Calculated properties

GGA-PBEsol gives Mg2LaPt [#63] a lowest optical phonon at the zone centre (negative if imaginary) of 59.52 cm⁻¹.
GGA-PBEsol gives DyCuSi [#194] a density of states within about 0.2 eV of the Fermi level of 2.625 states/eV per atom, a spin polarisation near the Fermi level of -89.74 % and a largest spin moment on one atom of 4.765 μB.
r²SCAN+rVV10 gives BaMnP2S8 [#147] a hole mass (harmonic mean over directions) of 1.170 m_e and a largest spin moment on one atom of 3.120 μB.
optB88-vdW predicts that the Ba2CaF6(010) surface [#71] (slab thickness = 5.9 Å) (remark: doubtful: it includes the strain energy of another functional's geometry) has a surface energy of 0.83 J/m².